We ran HSE06 on Cu at the Si position (Cu_Si) in 4H-SiC (4H polytype, charge -2, spin 1/2, on the hexagonal site of Si, about Cs symmetry, nucleus: C with 3 Si at 1.82 to 1.85 Å and 1 Cu at 2.01 Å, 2.01 Å from the atom with the most spin, mean of 2 alike) and found that its smallest-magnitude principal component of the carbon-13 HFC tensor is 25.1 MHz, its intermediate-magnitude principal value of the ¹³C hyperfine tensor is 25.4 MHz, its principal ¹³C hyperfine coupling constant of largest magnitude is 77.4 MHz and its core-polarization contribution to the ¹³C isotropic hyperfine coupling constant is -19.1 MHz.